r2SCAN+rVV10 gives the ligand transfer F* + Hacac → acac* + HF, which hands acac to a top Si atom (originally bonded to 3 O and 1 F) on amorphous SiO2 with 4.1 F per nm² (1.45 nm² cell) (remark: one patch of a glass that a learned potential made) an O-Si separation at the saddle point (bond formed in the reaction) of 1.67 Å, a H-F separation at the saddle point (bond formed in the reaction) of 1.18 Å, a H-O separation at the saddle point (bond broken in the reaction) of 1.16 Å, a F-Si separation at the saddle point (bond broken in the reaction) of 2.13 Å and a lower bound on the magnitude of the transition-state imaginary frequency of 221 cm⁻¹. r2SCAN+rVV10 gives the reaction H2O(g) → OH* + H* (dissociative adsorption) at neighbouring atoms of two dimers in one row (bare Si and bare Si) on otherwise hydrogen-covered silicon (001)-(2×1) surface (in-plane supercell area 2.36 nm²) a d(O–Si) at the TS (bond formed) of 1.84 Å, a d(H–Si) at the TS (bond formed) of 2.02 Å, a TS bond length of the O–H bond that is cleaved of 1.16 Å and a lower bound on the TS imaginary frequency of 686 cm⁻¹. r2SCAN+rVV10 predicts that the reaction benzaldehyde → C7H6O* (in which the surface's Si-N bond parts) on amorphous Si<sub>3</sub>N<sub>4</sub>, surface groups: 4.3 NH<sub>2</sub>/nm² + 4.3 NH/nm² (in-plane cell area 1.16 nm²) (remark: one patch of a glass that a learned potential made; the slab has a lower form) has a d<sub>TS</sub>(O–Si) of the bond formed in the reaction of 2.38 Å, a d<sub>TS</sub>(C–N) of the bond formed in the reaction of 1.65 Å, a d<sub>TS</sub>(Si–N) of the bond cleaved in the reaction of 1.84 Å, a lower bound on the imaginary frequency of the transition state of 171 cm⁻¹ and a zero-point correction to the activation energy measured from the separated reactants of 0.08 eV.